First-principles data

Task: estimate the GGA-PBEsol result for a (100) film of SrZn2As2 (about 8 Å thick (on the ordered crystal's own axes), with P for the outermost As).
Answer: electron affinity 3.52 eV

Q: What does r2SCAN+rVV10 give for a neutral S vacancy (site 4 of 6) in a sheet of TiSnS3Se (36-atom cell) (remark: doubtful)?
A: The electron affinity is 5.39 eV.

Q: What does GGA-PBEsol give for the NbBi₂NaO₆ (010) surface (No. 14) (t_film = 12.1 Å)?
A: The electron affinity is 3.29 eV.

Task: estimate the LDA result for the InKSbH (11-20) surface (No. 160) (t_film = 11.3 Å).
Answer: electron affinity 2.89 eV